DFT results

crystal  case  functional  remark  result
amorphous InGaZnO4 quenched at 270 K/ps  O atom (bonded to 2 In and 2 Zn; 3.73 Å from the defect) at an O vacancy holding one H (charge -1; as H on metal; the missing O was bonded to 1 In, 1 Ga and 2 Zn; nearest metals Zn at 1.8 Å, In at 2.0 Å, Ga at 2.2 Å, Zn at 2.3 Å and In at 3.4 Å)  HSE06 on r²SCAN geometries  such values missed their lab check; a learned potential made the glass; it may ionize in a larger cell; metals trap two of the electrons, and in HSE06 such forms are almost never as stable as charge +1; includes a lasting rearrangement of the glass; the sign means little, as η is near 1  C_Q (e²qQ/h) of ¹⁷O 2.81 MHz
amorphous In-Ga-Zn oxide (In:Ga:Zn = 4:2:3)  O atom (bonded to 4 Zn; 3.35 Å from the defect) at an O vacancy holding one H (charge +1; as H on metal; the missing O was bonded to 1 In, 1 Ga and 2 Zn; nearest metals Zn at 1.9 Å, Zn at 2.0 Å, Ga at 2.9 Å, Ga at 3.0 Å and In at 3.7 Å)  r²SCAN  such values missed their lab check; a learned potential made the glass; includes a lasting rearrangement of the glass  C_Q (e²qQ/h) of ¹⁷O -1.43 MHz; η (EFG) 0.43
amorphous indium gallium zinc oxide with an atomic ratio of In:Ga:Zn = 5:1:3  O atom (bonded to 3 In; to 3 In and 1 Zn without the defect; 1.94 Å from the defect) at an O vacancy (charge +2; the missing O was bonded to 3 In and 1 Zn; nearest metals Zn at 2.1 Å, In at 2.5 Å, In at 2.8 Å, In at 2.9 Å and Zn at 3.2 Å)  r²SCAN  such values missed their lab check; a learned potential made the glass; includes a lasting rearrangement of the glass  C_Q (e²qQ/h) of ¹⁷O 5.60 MHz; η (EFG) 0.12
amorphous indium gallium zinc oxide with an atomic ratio of In:Ga:Zn = 2:1:3  O atom (bonded to 1 Ga and 3 Zn; 2.73 Å from the defect) at interstitial H (charge -1; as H on metal; nearest metals Ga at 1.6 Å, Ga at 2.0 Å, Zn at 2.6 Å, Zn at 3.1 Å and In at 3.3 Å)  HSE06 on r²SCAN geometries  such values missed their lab check; a learned potential made the glass; usually not the lowest form at this charge  C_Q (e²qQ/h) of ¹⁷O 2.42 MHz